Computed values

CsF<sub>6</sub>Nb [#148]
functional: r²SCAN
magnetic moment: 0.00 μB/atom

PbFCl-type ClNpO
functional: r²SCAN
magnetic moment: 0.00 μB/atom

Ba3Mg6Bi5Sb [P3m1]
functional: a search for surface states (r2SCAN)
calculated part of the gap that surface states fill: 0.00 eV
calculated reach of filled surface states into the gap: 0.00 eV
calculated reach of empty surface states into the gap: 0.00 eV

AsFGe<sub>3</sub>Zn [#74]
functional: r²SCAN
density: 5.08 g/cm³
energy above competing phases: 40 meV/atom
cohesive energy: 3.49 eV/atom
states at Fermi level: 0.00 per eV per atom

fcc Sc, (111) facet
functional: GGA-PBE
surface energy: 1.19 J/m2

Pb<sub>2</sub>Pt [#140], (100) facet
functional: r2SCAN+rVV10
surface energy: 0.58 J/m2

CdO<sub>2</sub>Zn [#122]
functional: r2SCAN+rVV10
formation energy: -1.42 eV/atom

BClH<sub>4</sub>Na<sub>2</sub> [#115]
functional: r²SCAN
magnetic moment: 0.00 μB/atom

CCl<sub>12</sub>Ti<sub>6</sub> [#148]
functional: r2SCAN+rVV10
largest atomic moment: 0.26 μB
magnetisation: 0.00 T
lead of parallel spins over the best other order: -5 meV per magnetic atom

GaAs with 42% GaP, doped with 10^19.3 cm⁻³ Zn, grown at 1000 °C with anion share 0.6 and 10^−1 bar of hydrogen, annealed at 475 °C
functional: VASP (PBEsol with hybrid band edges)
remark: in holes, at the solubility limit
log10 of the doping limit per cm³: 19.74

Cs3Br2 [R-3m]
functional: vdW-DF3-opt2
volume: 58.2 Å³/atom

La<sub>2</sub>O<sub>2</sub>Te [#139], (001) facet
functional: r²SCAN
remark: may be polar
surface energy: 1.62 J/m2